Computed values

HgAu2SnSe3S (Cm), (110) surface; r²SCAN+rVV10 (remark: perhaps lowered by a distortion); specific surface energy: 0.36 J/m²
SrMgPd (210) surface (Pnma, no. 62); r2SCAN meta-GGA; specific surface energy: 0.71 J/m²
orthorhombic bismuth metasilicate (010) surface (Cmc21, no. 36); r2SCAN meta-GGA; specific surface energy: 0.69 J/m²
SrNi2As2 (105) surface (I4/mmm, no. 139), nonmagnetic calculation; r²SCAN+rVV10; specific surface energy: 0.90 J/m²
Be7Cd8SnSi16As32 (110) surface (I-4, no. 82); r2SCAN meta-GGA; specific surface energy: 0.62 J/m²
Ti5TaC5 (010) surface (C2/m, no. 12); r2SCAN meta-GGA; specific surface energy: 1.78 J/m²
Tl24MgHg7Br40 (101) surface (I-4m2, no. 119); r2SCAN meta-GGA; specific surface energy: 0.12 J/m²
Ti4In2CN (P-3m1), (10-11) surface; r2SCAN meta-GGA; specific surface energy: 1.88 J/m²
TiPtSi (112) surface (Pnma, no. 62); r²SCAN+rVV10; specific surface energy: 2.29 J/m²
copper oxysulfate (10-1) surface (C2/m, no. 12); r2SCAN meta-GGA; specific surface energy: 0.29 J/m²
tin sesquioxide (0001) surface (R-3, no. 148); r²SCAN+rVV10; specific surface energy: 0.13 J/m²
SrLaNiRuO6 (110) surface (Cm, no. 8); r2SCAN meta-GGA (remark: may be polar); specific surface energy: 1.28 J/m²
Nb3AsTe3 (12-31) surface (P63/m, no. 176); r²SCAN+rVV10; specific surface energy: 0.95 J/m²
Sr8MnHf7N16 (021) surface (C2/m, no. 12); r2SCAN meta-GGA; specific surface energy: 1.35 J/m²
Ni5Si2 (312) surface (P4/mmm, no. 123), nonmagnetic calculation; r2SCAN meta-GGA; specific surface energy: 2.16 J/m²
ZnIn2SnP4 (I-4), (114) surface; r²SCAN+rVV10; specific surface energy: 1.02 J/m²
Ta3B2 (P4/mbm), (110) surface; DFT (PBEsol); specific surface energy: 3.69 J/m²
Sn3SbSe6 (P21/m), (10-2) surface; r²SCAN+rVV10; specific surface energy: 0.26 J/m²
La2Au17 (01-12) surface (R-3m, no. 166); r2SCAN meta-GGA; specific surface energy: 0.88 J/m²
FeRh5Al4 (105) surface (P4/mmm, no. 123); r2SCAN meta-GGA; specific surface energy: 2.09 J/m²
Mg2IrCu3 (R-3m), (01-15) surface; DFT (PBEsol); specific surface energy: 1.68 J/m²
SrEr2Se4 (001) surface (Pnma, no. 62); r²SCAN+rVV10; specific surface energy: 0.76 J/m²
Pb3Bi2Te6 (0001) surface (R-3m, no. 166); r²SCAN+rVV10; specific surface energy: 0.15 J/m²
MnFeSn4 (110) surface (I422, no. 97); r2SCAN meta-GGA; specific surface energy: 0.71 J/m²